Simulation summary

WPd4 (R-3m) / r2SCAN / absorptive part of the interband relative permittivity at 0.5 eV 97 / absorptive part of the interband relative permittivity at 0.75 eV 77 / absorptive part of the interband relative permittivity at 1 eV 62 / absorptive part of the interband relative permittivity at 1.25 eV 48 / absorptive part of the interband relative permittivity at 1.5 eV 38 / absorptive part of the interband relative permittivity at 2 eV 26
Pb3Cd3Y2 (Pmmm, no. 47) / r2SCAN / absorptive part of the interband relative permittivity at 3 eV 10 / absorptive part of the interband relative permittivity at 5 eV 6.3
AlBe4Pd (F-43m, no. 216) / r2SCAN / absorptive part of the interband relative permittivity at 0.5 eV 0.00 / absorptive part of the interband relative permittivity at 0.75 eV 0.00 / absorptive part of the interband relative permittivity at 1 eV 1.3 / absorptive part of the interband relative permittivity at 1.25 eV 6.7 / absorptive part of the interband relative permittivity at 1.5 eV 7.4 / absorptive part of the interband relative permittivity at 2 eV 9.8
TaPt12Sn3 (P4/mmm) / r2SCAN / absorptive part of the interband relative permittivity at 0.5 eV 24 / absorptive part of the interband relative permittivity at 0.75 eV 17 / absorptive part of the interband relative permittivity at 1 eV 22 / absorptive part of the interband relative permittivity at 1.25 eV 29 / absorptive part of the interband relative permittivity at 1.5 eV 25 / absorptive part of the interband relative permittivity at 2 eV 34
GaIrMg (P-6m2, no. 187) / r2SCAN / absorptive part of the interband relative permittivity at 3 eV 15 / absorptive part of the interband relative permittivity at 5 eV 8.0
HfPo (P63/mmc) / r2SCAN / absorptive part of the interband relative permittivity at 3 eV 14 / absorptive part of the interband relative permittivity at 5 eV 8.6
PdAg2Cl5 (Cmcm, no. 63) / r2SCAN+rVV10 / absorptive part of the interband relative permittivity at 3 eV 1.9 / absorptive part of the interband relative permittivity at 5 eV 2.3
Ti3NbIr2 (Cmmm) / r2SCAN / absorptive part of the interband relative permittivity at 3 eV 18 / absorptive part of the interband relative permittivity at 5 eV 12